DFT results

Pt5In (space group P-62m, hexagonal), +1.6% biaxial (0001) strain at constant perpendicular cell length by DFT-r2SCAN → min. optical phonon freq. at Γ (imag. as negative) 50.79 cm⁻¹
CsScGeBr6 (space group P312, trigonal) by DFT-r2SCAN → min. optical phonon freq. at Γ (imag. as negative) 21.42 cm⁻¹, mean clamped-ion dielectric constant 3.357, static refractive index n(0) averaged over directions 1.832, birefringence n∥ − n⊥ relative to the optic axis -0.269
SrCaAuSb (space group F-43m, cubic) by DFT-PBEsol → heat of formation -0.9 eV atom⁻¹
Na2TlBiI4Br2 (space group P1, triclinic) by DFT-PBEsol → static k value 13
CdAlPSe (space group R3m, rhombohedral), same cell size and shape as CdAlAsSe by DFT-PBEsol → min. optical phonon freq. at Γ (imag. as negative) 66.57 cm⁻¹
Ba3Lu2S6 (space group I4/mmm, tetragonal) by DFT (LDA) → atomic volume 27 Å³/atom
NiO2F2 (space group P-1), +1.2% uniaxial strain along [010] by rVV10 → atomic volume 11 Å³/atom
B3 magnesium telluride, ε = +2.4% along [001], all other strain components zero by DFT-r2SCAN → average nearest-neighbor distance 2.821 Å, minimum distance from Te to its nearest neighbors 2.821 Å, longest center-to-vertex distance in the Te coordination polyhedron 2.821 Å
A15 Cr3Ge, biaxial ε∥ = -3%, (001) plane by DFT-r2SCAN (remark: without LO-TO splitting) → ω_max(Γ) 375 cm⁻¹
YCr2SiP (space group I4mm, tetragonal) by DFT-HSE06 (remark: not the ground state) → magnetization M 1.3 μ_B/atom
ordered Hg0.25Cd0.25Zn0.5Se (space group Pmm2, orthorhombic) by DFT (LDA) (remark: doubtful: it includes the strain energy of another functional's geometry) → heat of formation -0.5 eV atom⁻¹
W4Nb7Mo (space group I4/mmm) by DFT-HSE06 → calculated electronic band gap 0.0 eV